DFT results

MgCdZnS3 (Cmc21) was studied in PBE+D3(BJ), where its conduction-band effective mass equals 0.20 m0.
Within GGA-PBE, BaSr2TiMoO8 (R3m) (remark: doubtful) is found to have a conduction-band effective mass of 3.67 m0.
Within LDA, a sheet of orthorhombic GeS (Pnma) (4 layers) (remark: doubtful) is found to have a conduction-band effective mass of 1.79 m0.
Within GGA-PBEsol, ordered Sn0.75Si0.25O2 (C2) is found to have a conduction-band effective mass of 0.51 m0.
In2Ga2S3Se (Pm) was studied in PBE+D3(BJ), where its conduction-band effective mass equals 0.25 m0.
HgZn5Te6 (Cm) was studied in PBEsol+D3, where its conduction-band effective mass equals 0.07 m0.
AgAuRe2O8 (I-4) was studied in LAK, where its conduction-band effective mass equals 0.99 m0.
Sc2Au2SnGe (P-4m2) was studied in SCAN, where its conduction-band effective mass equals 0.60 m0.